r2SCAN+rVV10 run on slab model of the orthorhombic Pca21 ZrO2 (011) surface (free-standing, 6 cation layers), polar along c, F⁻ addition (positive face) paired with O-to-F exchange (negative face), 1 of each per cell, in-plane area 38 Å² (remark: not checked against measurements) finished: out-of-plane distance between metal-ion layers 1 and 2, numbered from the positively poled face = 1.395 Å, out-of-plane distance between metal-ion layers 2 and 3, numbered from the positively poled face = 1.997 Å, out-of-plane distance between metal-ion layers 3 and 4, numbered from the positively poled face = 1.722 Å, out-of-plane distance between metal-ion layers 4 and 5, numbered from the positively poled face = 1.903 Å, out-of-plane distance between metal-ion layers 5 and 6, numbered from the positively poled face = 1.606 Å
r2SCAN+rVV10 run on slab model of the orthorhombic Pca21 Hf0.5Zr0.5O2 (101) surface (free-standing, 8 cation layers), c-axis polarization, plane-by-plane Hf/Zr alternation, top and bottom each with 3 NH in place of O per 37 Å² cell (remark: not checked against measurements; it may have no barrier to the lower form; only metastable) finished: out-of-plane distance between metal-ion layers 1 and 2, numbered from the positively poled face = 1.671 Å, out-of-plane distance between metal-ion layers 2 and 3, numbered from the positively poled face = 1.718 Å, out-of-plane distance between metal-ion layers 3 and 4, numbered from the positively poled face = 1.832 Å, out-of-plane distance between metal-ion layers 4 and 5, numbered from the positively poled face = 1.846 Å, out-of-plane distance between metal-ion layers 5 and 6, numbered from the positively poled face = 1.829 Å, out-of-plane distance between metal-ion layers 6 and 7, numbered from the positively poled face = 1.932 Å
r2SCAN+rVV10 run on a free-standing (101) film of 8 cation layers cut from polar orthorhombic (Pca21) HfO2, polar axis c, with 4 H2O taken up on each face and 1 × (H⁺ taken off on the positive face and H⁺ added on the negative face) per 36 Å² cell (remark: not checked against measurements) finished: out-of-plane distance between metal-ion layers 1 and 2, numbered from the positively poled face = 1.678 Å, out-of-plane distance between metal-ion layers 2 and 3, numbered from the positively poled face = 1.869 Å, out-of-plane distance between metal-ion layers 3 and 4, numbered from the positively poled face = 1.807 Å, out-of-plane distance between metal-ion layers 4 and 5, numbered from the positively poled face = 1.807 Å, out-of-plane distance between metal-ion layers 5 and 6, numbered from the positively poled face = 1.812 Å, out-of-plane distance between metal-ion layers 6 and 7, numbered from the positively poled face = 1.825 Å
r2SCAN+rVV10 run on 10-cation-layer free-standing (11-20) slab of hexagonal wurtzite AlN (P63mc), pristine surfaces, 2D lattice optimized, areas of the initial as-cut cell (remark: not checked against measurements) finished: interlayer separation Δz between cation planes 1 and 2 (plane 1 at the surface, two-face average) = 1.312 Å, interlayer separation Δz between cation planes 2 and 3 (plane 1 at the surface, two-face average) = 1.610 Å, interlayer separation Δz between cation planes 3 and 4 (plane 1 at the surface, two-face average) = 1.533 Å, interlayer separation Δz between cation planes 4 and 5 (plane 1 at the surface, two-face average) = 1.554 Å, interlayer separation Δz between cation planes 5 and 6 (plane 1 at the surface, two-face average) = 1.545 Å